HSE06-D3(BJ)//r2SCAN+rVV10 predicts that the reaction CoCp(CO)2 → Co(CO)2* + C5H5* (CoCp(CO)2 = dicarbonyl(cyclopentadienyl)cobalt) on a-HfO$_2$ (6.7 OH/nm²) (cell footprint 1.19 nm²) (remark: not checked against measurements; one patch of a glass that a learned potential made) has an energy change of reaction from isolated reactants to adsorbed products of 0.23 eV.